Computed values

H interstitial near the SiO2/4H-SiC(1-100) interface, 0.1 Å into the 4H-SiC from interface 1, bonded to 1 O at charge +1, bonded to 1 O at charge -1 by HSE06 (remark: one site in one model; its depth differs with its charge; this method missed its lab check) -> Fermi level above the 4H-SiC VBM at which charge states +1 and 0 have equal formation energy 2.14 eV, energy of the 4H-SiC CBM above the +1/0 transition level 1.00 eV, ε(+1/0) − E_VBM, a-SiO2 4.28 eV, (+1/0) charge transition level below the CBM of amorphous SiO2 3.19 eV